DFT results

With DFT-r2SCAN, we obtain for In₂BiTe(001) [Cmcm, No. 63] (9.2 Å film) a specific surface energy of 0.3 J m⁻².